Simulation summary

| compound | space group | case | theory | remark | E$_{form}$ [eV] |
|---|---|---|---|---|---|
| monoclinic AgInI$_{4}$ | #10 | neutral H interstitial, vs. pure elements, 24 atoms/cell | PBE+D3(BJ) | - | 1.03 |
| GeSn3Si2N8 | C2 | neutral Si-on-Sn antisite (site 2 of 2), 28-atom cell, from the pure elements | DFT-LDA | doubtful: it includes the strain energy of another functional's geometry | -3.14 |
| CdZnAl4O8 | F-43m | neutral Li interstitial, 28-atom cell, from the pure elements | DFT (PBE) | - | 2.14 |
| hexagonal Ti$_{5}$Ga$_{4}$ | #193 | neutral vacancy on the Ti sublattice (11-fold site), Ga-rich environment, 36 atoms per supercell | r2SCAN meta-GGA | - | 0.62 |
| orthorhombic Al$_{4}$PAs$_{3}$ | #25 | neutral P antisite on the Al site (next to 4 As), vs. pure elements, 32 atoms/cell | DFT-LDA | doubtful: it includes the strain energy of another functional's geometry | 2.71 |
| trigonal SnBi$_{4}$Te$_{7}$ | #164 | neutral Te antisite on the Bi site (site 2 of 2), vs. pure elements, 36 atoms/cell | DFT-LDA | - | 1.14 |
| Li2Cu2SeTe | P4mm | neutral Te-on-Se antisite, 24-atom cell, from the pure elements | r2SCAN meta-GGA | - | 0.47 |
| Ge3Si3N8 | P-6 | neutral H interstitial, 28-atom cell, from the pure elements | r2SCAN+D3(BJ) | doubtful: it includes the strain energy of another functional's geometry | 3.15 |
| orthorhombic Ta$_{2}$O$_{5}$ | #55 | neutral interstitial Ta, O-rich environment, 28 atoms per supercell | DFT (PBEsol) | doubtful | 13.30 |
| CuRh2S4 | I41/amd | neutral S vacancy, 28-atom cell, from the pure elements | DFT (PBEsol) | - | 2.08 |
| L10 NiFe | #123 | neutral B interstitial, Fe-rich environment, 32 atoms per supercell | SevenNet-l3i5 (machine-learned potential) | - | 0.27 |
| NiGa$_{2}$S$_{4}$ | - | neutral vacancy on the Ni sublattice in a sheet, vs. pure elements, 28 atoms/cell | r2SCAN meta-GGA | - | 2.61 |
| triclinic Sn$_{2}$Si$_{4}$CGe$_{5}$ | #1 | neutral vacancy on the Ge sublattice (site 2 of 5), vs. pure elements, 24 atoms/cell | DFT-LDA | doubtful: it includes the strain energy of another functional's geometry | 1.60 |
| rhombohedral MgGeN$_{2}$ | #166 | neutral vacancy on the N sublattice, vs. pure elements, 28 atoms/cell | DFT (PBE) | - | 3.21 |
| monoclinic CdZnO$_{2}$ | #8 | neutral vacancy on the Cd sublattice, (10-10) biaxial strain ε = +3% (indexed on the ordered crystal's axes), 36 atoms per cell, elemental reference states | DFT (PBE) | - | 4.47 |
| trigonal Si$_{6}$GeC$_{5}$ | #157 | neutral Si antisite on the C site (site 2 of 2), vs. pure elements, 36 atoms/cell | DFT (PBEsol) | doubtful: it includes the strain energy of another functional's geometry | 1.85 |